Computed values

Calculations on a sheet of HfSnN2Cl2 with GGA-PBE (remark: doubtful) yield an electron affinity of 4.9 eV.
With vdW-DF-cx, we obtain for hexagonal ordered In0.5Ga0.5Se (P63mc) (remark: without LO-TO splitting) a highest-frequency Γ mode without LO–TO splitting of 268 cm^-1.